With HSE, we obtain for C at an interstitial site (C_{i}) in glassy lanthanum-aluminum-oxygen (20 at.% La, 20 at.% Al and 60 at.% O) (mean over sites) (remark: this method missed its lab check; a learned potential made the glass; only 3 of 6 sites gave a value; often inside a band) a vertical (Franck–Condon) +2 → +3 transition level above the VBM of -0.61 eV and an E_CBM − ε_vert(+2→+3) of 5.88 eV.
With HSE, we obtain for Co on Si's site in amorphous Si2N2O (mean over sites) (remark: this method missed its lab check in oxides; a learned potential made the glass; only 3 of 6 sites gave a value) a vertical (Franck–Condon) -1 → 0 transition level above the VBM of 0.44 eV and an E_CBM − ε_vert(-1→0) of 4.36 eV.
Calculations on a Mn dopant on a Zr site (Mn_{Zr}) in glassy zirconium-aluminum-oxygen (18.2 at.% Zr, 18.2 at.% Al and 63.6 at.% O) (mean over sites) with HSE (remark: this method missed its lab check; a learned potential made the glass; only 1 of 6 sites gave a value) yield a vertical (Franck–Condon) 0 → +1 transition level above the VBM of -0.28 eV and an E_CBM − ε_vert(0→+1) of 5.25 eV.
With HSE, we obtain for interstitial Cl in amorphous Y2O3 (mean over sites) (remark: this method missed its lab check; a learned potential made the glass; only 3 of 6 sites gave a value) a vertical (Franck–Condon) 0 → -1 transition level above the VBM of 2.92 eV and an E_CBM − ε_vert(0→-1) of 2.34 eV.
Calculations on a Zn-on-Ga antisite defect (Zn_{Ga}) in glassy indium-gallium-zinc-oxygen (14.3 at.% In, 14.3 at.% Ga, 14.3 at.% Zn and 57.1 at.% O) (mean over sites) with HSE (remark: this method missed its lab check; a learned potential made the glass) yield a vertical (Franck–Condon) 0 → -1 transition level above the VBM of 2.12 eV and an E_CBM − ε_vert(0→-1) of 0.57 eV.